DFT results

With r2SCAN meta-GGA, we obtain for interstitial Cl in non-crystalline In-Zn oxide of metal ratio In:Zn = 5:1 (three-coordinate chloride site when q = -1, r(In–Cl) = 2.56, 2.76 and 2.94 Å, E$_{C}$ − E$_{F}$ = 0, ½Cl$_{2}$ reference state) (remark: a learned potential made the glass; not checked against measurements; one site in one model) a formation energy (charge -1) of -0.63 eV.

Calculations on an In atom (neighbours O at 2.14, 2.16, 2.20, 2.25 and 2.45 Å; H at 1.80 Å; nearest metal Ga at 3.10 Å; 1.8 Å from the defect) at an O vacancy holding one H (charge -1; as H on metal; the missing O was bonded to 2 In and 1 Zn; nearest metals In at 2.0 Å, In at 2.1 Å, Zn at 2.7 Å, Zn at 3.5 Å and In at 3.6 Å) in amorphous InGaZnO4 of low density (5.53 g/cm³) with HSE06 ΔSCF on r2SCAN geometries (remark: not checked against measurements; a learned potential made the glass; it may ionize in a larger cell; metals trap two of the electrons, and in HSE06 such forms are almost never as stable as charge +1; without the cell's charged background, about 0.2 eV higher per unit of positive charge) yield a core-level In 3d binding-energy shift (relative to its element's mean in the defect-free film) of 0.10 eV.

Calculations on C on Si's site next to O on N's site in β-Si3N4 in P63/m (in its lowest form at each charge) with r2SCAN meta-GGA (remark: not checked against measurements) yield a lowest principal value of the elastic dipole (positive if it expands the crystal) (charge -1, Fermi level at the valence band top) of -11.7 eV, a middle principal value of the elastic dipole (positive if it expands the crystal) (charge -1, Fermi level at the valence band top) of -6.9 eV and a highest principal value of the elastic dipole (positive if it expands the crystal) (charge -1, Fermi level at the valence band top) of 3.0 eV.

Calculations on the loss of one H atom from adsorbed CH$_{2}$NC to the Mo(111) surface, leaving CHNC* and H* with r2SCAN+rVV10//rev-vdW-DF2 (remark: the same calculation in rev-vdW-DF2 missed its lab check) yield an activation barrier from the adsorbed reactant of 0.38 eV.

With PBEsol on rescaled r2SCAN geometries (VASP), we obtain for Cu interstitial at the (111) CTB in Si in Fd$\bar{3}$m (charge state +1) (remark: not checked against measurements) a segregation energy (on the lowest site in the fault, negative if bound) of -0.029 eV.

Calculations on the step in which adsorbed TiNI$_{2}$ and adsorbed H react to give adsorbed TiNI and adsorbed HI on N/Ti-terminated TiN(100) with rev-vdW-DF2 (remark: this method puts whole depositions too far uphill) yield a reaction energy (each species adsorbed separately) of 2.26 eV.

With B2GP-PLYP-D3(BJ)//ωB97X-D3(BJ), we obtain for the RhI$_{3}$⁻ + I dissociation channel of electron attachment to an isolated RhI$_{4}$ molecule (remark: not checked against measurements; a ground state's spin is unsure) a thermochemical threshold energy at 0 K of -1.69 eV.

Calculations on interstitial Fe in AlN with DD-RSH-CAM (remark: a lower state may be missing; this method missed its lab check) yield a highest stable charge of 3 e and a lowest stable charge of 0.00 e.

With PBE0-D3(BJ)/SMD//B3LYP-D4 with no outer waters, we obtain for [Sn(H$_{2}$O)$_{5}$]²⁺ + C$_{2}$H$_{3}$O$_{2}$⁻ = [Sn(C$_{2}$H$_{4}$O$_{2}$)(OH)(H$_{2}$O)$_{2}$]⁺ + 2 H$_{2}$O (aqueous) (ligand, in any protonation state: acetate) (remark: the same calculation in ωB97M-V/SMD missed its lab check; the method's mean absolute error on like measurements is 8.8 log units) a log10 of the binding constant at 25 °C of 10.8.

Calculations on the reaction O-H* + HfCp(OMe)3 → O-Hf(OMe)3* + CpH (HfCp(OMe)3 = (cyclopentadienyl)trimethoxohafnium) at a full inhibitor layer of bis(dimethylamino)dimethylsilane (bound by SiMe2(NMe2)2 + H* → SiC4H12N* + C2H7N; 1.7 per nm²) on amorphous HfO2 with 6.7 OH per nm² (1.19 nm² cell, gas at 10 Pa) with transition-state theory on optB88-vdW//r2SCAN+rVV10 (remark: not checked against measurements; one patch of a glass that a learned potential made; with estimated vibrations) yield a log10 of the net rate per site in s⁻¹, ignoring competing reactions (150 °C) of -8.9, a log10 of the net rate per site in s⁻¹, ignoring competing reactions (250 °C) of -8.7 and a log10 of the net rate per site in s⁻¹, ignoring competing reactions (350 °C) of -8.5.

Calculations on Rh$_{2}$CsAs$_{2}$ in I4/mmm (geometry optimized at the r²SCAN level) with LAK yield a mean Fermi velocity of 6.03 ×10⁵ m/s.

Calculations on a C atom (bonded to 3 H and N; one of 6 alike) of intact adsorbed SiH(NMe2)3 on amorphous Al$_{2}$O$_{3}$ with 7.2 OH groups/nm² (surface coverage 0.90 nm⁻²) with PBEsol ΔSCF on r2SCAN+rVV10 geometries (remark: its lab check passed, but had no case like this; one small patch, and a learned potential made the glass; the surface is metastable, as it has a lower form) yield a core-level C 1s binding energy (from the vacuum level of the adsorbate-free surface, calibrated to one measured line) of 291.22 eV.

Calculations on the band of the skeletal bend at NH bonded to C and two Cu (mixed with the bend of NH bonded to C and two Cu; one mode per cell) at the reacting site after the step aniline → NHPh* + H* (aniline dissociates at a bond to H) on adsorbate-free Cu(111) (in-plane cell area of 0.9 nm²) with r2SCAN+rVV10 (remark: such values missed their lab check in r2SCAN+rVV10; the product may have lower forms) yield a harmonic wavenumber of 470 cm-1.

Calculations on the gas-phase reaction Y(vinyl)3 → YH(vinyl)2 + C2H2 with CCSD(T)//PBE0-D3(BJ) (remark: not checked against measurements; the saddle lies below the separated products) yield an activation enthalpy at 298 K (one step) of 147.2 kJ/mol.

With ωB97X-D3(BJ), we obtain for gaseous MoCl(OH)⁻ (sextet, anion of: chloro(hydroxo)molybdenum) a harmonic wavenumber (mode 1 of 6 in ascending order) of 80 cm-1, a harmonic wavenumber (mode 2 of 6 in ascending order) of 92 cm-1, a harmonic wavenumber (mode 3 of 6 in ascending order) of 277 cm-1, a harmonic wavenumber (mode 4 of 6 in ascending order) of 493 cm-1, a harmonic wavenumber (mode 5 of 6 in ascending order) of 571 cm-1 and a harmonic wavenumber (mode 6 of 6 in ascending order) of 3889 cm-1.

With r2SCAN+rVV10, we obtain for adsorbed H$_{2}$S on an unsupported MoSe$_{2}$ monolayer (molecular adsorbate, areal density 0.66 nm⁻²) (remark: not checked against measurements) an adsorption energy (negative if bound) of -0.16 eV.

With a collision-limit estimate on ωB97M-V//PBE0-D3(BJ) with Lindemann falloff, we obtain for the gas-phase reaction Zn(C2H5)(dmap) → Zn(dmap) + C2H5 (dmap: 1-dimethylamino-2-propoxide) (remark: not checked against measurements) a log10 of an upper bound on the rate constant in s⁻¹ (300 °C, in 100 Pa of N2) of -6.5.

With RPBE//rev-vdW-DF2, we obtain for *WOI$_{4}$ → *WI$_{4}$ + *O on t-WSi$_{2}$(112) (tetragonal phase, Si-terminated) (remark: this method puts whole depositions too far uphill; the surface itself rearranges) a reaction energy (each species adsorbed separately) of 0.11 eV.

Calculations on a random distribution of copper vacancies in AlCu in C2/m (concentration 12% on the copper sublattice, 6.0 per 100 sites overall) with DFT (PBEsol) yield a root-mean-square displacement of the atoms from their lattice sites of 0.12 Å and a largest principal strain against the perfect crystal at equal volume (in any cell, uncertain by up to 2 points) of 1.0 %.

With r2SCAN ΔSCF on r2SCAN+rVV10 geometries, we obtain for a surface O atom (bonded to Si, and to C of the adsorbate; accepting an H bond from O; 0.9 Å below the adsorbate-free surface's top heavy atom) beside reacted HCHO (inserted into a surface Si-O bond) on amorphous SiO2 with 4.1 OH per nm² (coverage 0.69 per nm²) (remark: its lab check passed, but had no case like this; one small patch, and a learned potential made the glass; the surface is metastable, as it has a lower form; other products may be lower) a core-level O 1s binding energy (from the vacuum level of the adsorbate-free surface, calibrated to one measured line) of 538.80 eV, a core-level O 1s binding-energy shift (relative to the substrate's own line) of 0.59 eV, an initial-state part of the O 1s shift (relative to the substrate's own line) of 0.58 eV and a final-state (screening) part of the O 1s shift (relative to the substrate's own line) of 0.01 eV.

With r2SCAN+rVV10, we obtain for one CH4 molecule in a-SiBCN (8 at.% H, Si$_{28}$B$_{24}$N$_{54}$C$_{8}$H$_{10}$ supercell) (lowest-energy site in one cell, centered 2.42 Å from the nearest atom of the pristine glass, shortest H–H contact 2.20 Å) (remark: not checked against measurements; the glass is a bond-switching model; for the intact gas, which may also react with the glass) a solution energy (from the free gas, negative if bound) of -0.41 eV and a zero-point correction to the solution energy of 0.05 eV.

With ωB97M-V/C-PCM//B3LYP-D4, we obtain for the Si-N bond-breaking step in wet etching of hydrogen-rich nitride or polysilazane by water alone (cluster model SiH$_{2}$(NH$_{2}$)-NHSiH$_{3}$) (3 additional explicit water molecules, pure water, associative mechanism) (remark: this method missed its lab check; the change with temperature is unreliable; ωB97M-V's Si-N barriers are far below those from measured etch rates) a log10 of the Eyring rate per bond in s⁻¹ (80 °C, in pure water) of -1.0 and a log10 of the Eyring rate per bond in s⁻¹ (160 °C, in pure water) of 0.0.

Calculations on Cl on a lattice site in cubic diamond (C) (charge state -1, 2 unpaired electrons) with DFT (PBEsol) (remark: from a small supercell, whose images affect the defect strongly; the force constants are rough) yield a stretching force constant between Cl and C (the 2 nearest C) of 7.4 eV/Å² and a stretching force constant between Cl and C (the 3rd to 4th nearest C) of 10.3 eV/Å².

Calculations on substitutional N on the O site in amorphous In-Zn-O (In:Zn = 1:3) (O site originally coordinated by three Zn (1.95, 1.99, 2.04 Å) and one In (2.08 Å), E$_{F}$ at the CBM, referenced to ½N$_{2}$ and ½O$_{2}$) with HISS (remark: a learned potential made the glass; not checked against measurements, and a related check on crystals missed; one site in one model; may include the glass's own relaxation) yield a formation energy (charge +1) of 5.64 eV and a formation energy (charge -1) of 3.85 eV.